First-principles data

Pd12Ag3Cu (space group P4/mmm), neutral Ag vacancy (site 1 of 2), 32-atom cell by r²SCAN -> mean outward shift of the defect site's first shell of neighbours -0.055 Å, largest shift of a host atom 0.087 Å
In2GaAl3Sb6 (space group P1) by GGA-PBEsol -> theoretical widest gap near the Fermi level 0.543 eV, theoretical gap between filled and empty levels 0.543 eV
W2B3 (space group Imm2), (010) surface, 12.3 Å film by GGA-PBEsol -> density of states within about 0.2 eV of the Fermi level 0.411 states/eV per atom
Ti5Se4 (space group I4/m) by SOGGA11 -> density of states within about 0.4 eV of the Fermi level 0.804 states/eV per atom
HInO2 (space group P2_13), neutral V_{H}, 64-atom simulation cell, with respect to the elemental phases by HSE06 -> defect formation energy 2.8 eV
CsSnF3 (space group Pnma), (010) surface, 6.8 Å film by HISS+SOC -> ionization potential 5.4 eV
(010) Ir2Sn3 surface (space group C2/c), 6.0 Å thick film by HSE06 (remark: doubtful: it includes the strain energy of another functional's geometry) -> surface energy 1.1 J/m²
YSc3In2N6 (space group P-3m1), Pb_{In}, site fraction 1/8 by MS1 (remark: doubtful: it includes the strain energy of another functional's geometry) -> substitution energy 2.8 eV
In6Ga2TeSe5S2 (space group Cm) by HSE06+D3(BJ) (remark: doubtful: it includes the strain energy of another functional's geometry) -> energy of mixing from In3GaSe3S and In3GaTe3S in the R3m structure 9.989 meV/atom
Zr4AlC3 (space group P6_3/mmc), neutral C_{i}, 48-atom simulation cell, with respect to the elemental phases by GGA-PBEsol -> defect formation energy 0.5 eV
Ti2V3Fe (space group R-3m) by HSE06 -> density of states within about 0.4 eV of the Fermi level 0.570 states/eV per atom, shear modulus (Hill average) 81.20 GPa, Young's modulus (Hill average) 214.0 GPa, elastic constant C11 291.2 GPa, elastic constant C12 139.9 GPa, elastic constant C13 142.4 GPa
LiNb3O8 (space group Cm), Mg_{Li}, site fraction 1/4 by r2SCAN+rVV10 (remark: doubtful) -> net spin moment of the cell 0.994 μB
SrMg6Al2 (space group P4/mmm) by GGA-PBEsol -> density of states within about 0.4 eV of the Fermi level 0.418 states/eV per atom, shear modulus (Hill average) 21.43 GPa, Young's modulus (Hill average) 54.49 GPa, elastic constant C11 65.43 GPa, elastic constant C12 19.72 GPa, elastic constant C13 34.40 GPa
Cs4KCuBi2 (space group R-3m) by r²SCAN -> theoretical band gap 0.6 eV
CaZn2GaSi, (100)-oriented film, ca. 8 Å thick, in the ordered crystal's own setting by r²SCAN (remark: doubtful) -> density of states within about 0.2 eV of the Fermi level 0.265 states/eV per atom
(010) In3Al2P3Sb2 surface (space group Cm), 6.3 Å thick film by r²SCAN -> electron affinity 4.7 eV
(001) ScCr2Te4 surface (space group C2/m), 12.2 Å thick film by HSE06 (remark: doubtful: this k-mesh is coarse for a metal) -> work function 5.1 eV
HfZr2TiS8, neutral V_{S} (site 8 of 8) in a sheet, 36-atom simulation cell, with respect to the elemental phases by r2SCAN+D3(BJ) (remark: doubtful: it includes the strain energy of another functional's geometry) -> defect formation energy 3.0 eV
(10-10) La6IrSn2 surface (space group P-62m), 22.0 Å thick film by HSE06 -> work function 2.5 eV
(0001) Pd3Se2 surface (space group R32), 7.8 Å thick film by r²SCAN -> work function 5.3 eV
Mg7TiH16 (space group Fm-3m) by rMS-RPBEl (remark: doubtful) -> spin polarisation near the Fermi level -18.88 %
Ti2VSn, (110)-oriented film, ≈12-Å-thick layer with the outermost Sn substituted by Pb, indices in the ordered crystal's lattice basis by GGA-PBEsol -> density of states within about 0.2 eV of the Fermi level 1.161 states/eV per atom, spin polarisation near the Fermi level -13.73 %, largest spin moment on one atom 0.763 μB
TiRh8, (110)-oriented film, slab thickness ca. 11 Å, Miller indices {100} referred to the underlying cubic lattice by HISS -> density of states within about 0.2 eV of the Fermi level 0.755 states/eV per atom
Hf3TaS4Se4 (space group Cm), neutral V_{Se} (site 4 of 4), 24-atom host supercell by r2SCAN+D3(BJ) -> density of states within about 0.4 eV of the Fermi level 0.417 states/eV per atom